Calculated properties

HSE06 run on wurtzite AlN, germanium-nitrogen pair (Ge_Al–N_i), charge +1, spin 1/2, about Cs symmetry, nucleus: N with 4 Al at 1.85 to 1.91 Å, 3.64 Å from the atom with the most spin, mean of 2 alike finished: ¹⁴N principal hyperfine coupling constant (smallest in magnitude) = 2.42 MHz, nitrogen-14 hyperfine interaction tensor eigenvalue with the middle absolute value = 2.45 MHz, largest-magnitude principal component of the nitrogen-14 hyperfine interaction = 6.90 MHz, core-polarization contribution to the ¹⁴N isotropic hyperfine coupling constant = -1.30 MHz
LAK on r²SCAN geometries run on a-InGaZnO4 cooled at a rate of 3 × 10¹² K/s, O atom (neighbours Zn at 1.90 Å (which has 4 O), Zn at 1.91 Å (4 O), In at 2.09 Å (4 O); 2.4 Å from the defect) at an O vacancy with one H 4.1 Å away (charge 0; as H on metal; the missing O was bonded to 1 In, 1 Ga and 1 Zn; the metals nearest to the vacant site are In at 2.2 Å, Zn at 2.3 Å, In at 2.5 Å, Zn at 2.5 Å and Zn at 3.2 Å) (remark: not checked against measurements; a learned potential made the glass; the structure isn't a minimum in HSE06; it may ionize in a larger cell; this form is never the stable one in HSE06) finished: ¹⁷O isotropic hfcc = -51.2 MHz, principal value of A(¹⁷O) with the smallest magnitude = -44.4 MHz, ¹⁷O HFC tensor principal value of intermediate magnitude = -44.9 MHz, oxygen-17 principal hyperfine parameter A of largest magnitude = -64.2 MHz
rev-vdW-DF2 run on SiH3CH3* → SiH2CH3* + H* on Si-terminated C54-TiSi2(111) with 8.8 Br/nm² preadsorbed, A = 1.36 nm² (remark: the layer has a lower arrangement that the search missed; the surface itself rearranges; the search may have missed a lower arrangement of the layer; may include a further rebuilding of the surface; the layer is metastable) finished: d(Si–H) at the transition state for the bond being cleaved = 1.86 Å, magnitude of the imaginary vibrational wavenumber at the saddle point, slab kept rigid = 723 cm-1, q_Bader(ads) at the TS = -0.21 e, ZPE correction to the forward barrier = -0.05 eV
r2SCAN run on amorphous In-Zn oxide (In:Zn = 1:1), O atom (bonded to 3 In and 1 Zn; 3.60 Å from the defect) at an O vacancy (charge +2; the missing O was bonded to 4 In; nearest metals In at 2.2 Å, In at 2.3 Å, In at 2.4 Å, In at 2.8 Å and Zn at 3.2 Å) (remark: not checked against measurements; a learned potential made the glass; without the cell's charged background, about 0.2 eV higher per unit of positive charge; with the core hole its sign may differ) finished: O 1s binding energy shift without final-state effects, relative to the O average in the defect-free film = -0.29 eV, initial-state O 1s core-level shift (CLS) from the same atom's binding energy in the pristine structure = -0.20 eV
LAK on r²SCAN geometries run on amorphous In-Ga-Zn oxide (In:Ga:Zn = 2:1:2), Zn atom (neighbours O at 2.03, 2.03 and 2.05 Å; H at 1.54 Å; nearest metal Zn at 2.67 Å; 1.54 Å from the defect) at an O vacancy with one H 2.2 Å away (charge -1; as H on metal; the missing O was bonded to 1 In and 3 Zn; the metals nearest to the vacant site are Zn at 1.5 Å, In at 1.9 Å, Zn at 2.4 Å, Zn at 2.5 Å and Zn at 3.7 Å) (remark: such values missed their lab check; a learned potential made the glass; metals trap two of the electrons, and in HSE06 such forms are almost never as stable as charge +1) finished: ⁶⁷Zn C_Q = -31.6 MHz, EFG asymmetry parameter η = 0.78
PBE0-D3(BJ)//ωB97X-D3(BJ) run on the gas-phase ligand exchange Co(acac)2 + SiH2I2 → Co(acac)I + SiH2IOC(CH3)(CHC(CH3)(O)), acac: acetylacetonate (remark: not checked against measurements) finished: relative enthalpy of the transition state at 298 K, quartet path, step 1/2, versus separated reactants = 2.7 kJ mol⁻¹
LAK on r²SCAN+rVV10 geometries run on 2H-MoS2 (P63/mmc) with I on 6.25% of the S sites (2.3×10²¹ cm⁻³), bulk layered crystal, periodic array of neutral dopants, at the undoped r2SCAN+rVV10 lattice, no spin-orbit coupling (remark: not checked against measurements) finished: ΔEV on doping (host-core aligned) = 0.001 eV, valence-band-edge spectral weight after doping = 93 %, I share of the VB edge = 0.4 %, shift of the conduction band minimum on doping, referenced to the host atomic cores = -0.204 eV, fraction of spectral weight preserved at the conduction band edge = 86 %, atom-projected weight of I at the conduction band edge EC = 5.0 %
optB86b-vdW on r²SCAN geometries run on TaSi2 (P6_222), gallium diffusion by exchange with a vacancy, occupying the Si lattice site, associated with a missing Si atom (remark: not checked against measurements) finished: Eb(solute–vacancy), with Eb > 0 for attraction = 0.00 eV
B3LYP-D4/C-PCM run on intermediate 3 for Si-Ge bond breaking by aqueous F⁻ in the SiGe model cluster SiH2(GeH3)-GeH3, 2 further explicit waters, etchant at 1 mol/L, associative path; at this point: with the bond broken and a new group on the center finished: Si–Ge distance to the leaving group = 4.263 Å
LAK on r²SCAN geometries run on amorphous Ga-Zn-O with Ga:Zn = 1:1, O atom (neighbours Ga at 1.83 Å (which has 4 O), Ga at 1.90 Å (4 O), Ga at 2.12 Å (4 O); 2.57 Å from the defect) at interstitial H (charge -1; as H on metal; nearest metals Ga at 1.5 Å, Zn at 2.1 Å, Ga at 2.7 Å, Zn at 2.9 Å and Ga at 3.1 Å) (remark: such values missed their lab check; a learned potential made the glass; usually not the lowest form at this charge; includes a lasting rearrangement of the glass) finished: electric quadrupole coupling constant C_Q of the O-17 nucleus = 5.12 MHz, EFG asymmetry parameter η = 0.40
HSE06 on r²SCAN geometries run on In-Ga-Zn oxide (amorphous, 10:1:1 metal atomic ratio), O atom (bonded to 1 In, 1 Ga and 1 Zn at 1.83 to 2.13 Å), quenched structure 7, no defects (remark: such values missed their lab check; a learned potential made the glass; the sign means little, as η is near 1) finished: electric quadrupole coupling constant C_Q of the O-17 nucleus = -4.65 MHz
rev-vdW-DF2 run on reaction Co(tmeda)Cl2* → Co(CH3N(CH2)CH2CH2N(CH3)CH3)Cl2* + H* on Si-terminated CoSi2(111) precovered with 6.1 I per nm², 1.49 nm² cell, tmeda: tetramethylethylenediamine (remark: this method missed its lab check on clean surfaces' barriers; an adsorbed state may be short-lived; the layer rearranges into a higher form than its reference, and a lower one may exist; the search may have missed a lower arrangement of the layer; the barrier may be too low, as DFT didn't follow the whole path) finished: energy barrier for the surface reaction from the adsorbed initial state = 0.91 eV
RPBE on rescaled r²SCAN geometries run on Mo (Im-3m), cleavage fracture on a (100) plane decorated with Hf_Mo substitutional defects, 2.52 Hf atoms/nm² (1 per 4 primitive surface cells), charge-neutral supercell, cleaved between atomic layers 1.58 Å apart (remark: the same calculation in r2SCAN missed its lab check; may be of another magnetic state) finished: change in relaxed work of separation per Hf atom (bulk-to-surface segregation energy, negative if embrittling) = -0.66 eV, relative change in relaxed W_sep vs. the pure crystal = -4.4 %
transition-state theory on r²SCAN+rVV10 run on amorphous Y2Si2O7, reaction Si-O + HF → Si-F + H-O of one molecule with one Si-O bond, at one 1.57 Å bond picked for a low transition state, with the attacked Si bonded to 4 O, and the leaving O to 1 Si and 2 Y at angles of 125° and 140° to the bond (remark: not checked against measurements; a learned potential made the glass; other bonds change too; the highest of 2 saddles; includes the molecule's move from another atom, where it may react more easily; the attacked bond doesn't fully break; no tunnelling or back reaction) finished: base-10 logarithm of the ZPE-inclusive rate prefactor in s⁻¹ at 25 °C = 13.1, base-10 logarithm of the ZPE-inclusive rate prefactor in s⁻¹ at 400 °C = 13.0, base-10 logarithm of the ZPE-inclusive rate prefactor in s⁻¹ at 900 °C = 13.0
r2SCAN run on rhombohedral BaTiO3, phosphorus in an interstitial position (P_i) (remark: this charge state isn't settled) finished: Bader charge of the P atom in charge state +5 = 3.89 e, Bader charge of the P atom in charge state +3 = 2.70 e, Bader charge of the P atom in charge state -1 = 0.12 e
LC-ωPBE-D3(BJ)/SMD//B3LYP-D4 run on reaction of H3PO4 with the aluminum silicate model compound Al(OH)2(H2O)-OSi(OH)3 to break the Al–O bond under aqueous conditions, 3 additional explicit H₂O, etchant at 1 mol L⁻¹, path starting with binding of the new group at the metal center (remark: this method missed its lab check; the metal has fewer neighbors than in many solids, so may react far more easily than its film; the metal may hold too few waters; ωB97M-V's barriers on metals are below measured ones; forms with a further bridge, which can be much lower, were left out) finished: Gibbs free energy barrier at 25 °C (largest rise from the reactants or any preceding minimum) = 46.9 kJ mol⁻¹, lg(k/s⁻¹) per bond from Eyring theory at 25 °C and c(etchant) = 1 mol/L = 4.6